First-principles data

WSi₂ (C11b), (112)[11̄0] symmetric tilt GB, Sb on Si site, solute replacing Si at 2.8 Å from the GB plane, coverage of 1 atom per 0.82 nm² by r²SCAN (remark: not checked against measurements) -> solute binding energy relative to a substitutional site in bulk WSi₂, negative if bound -0.43 eV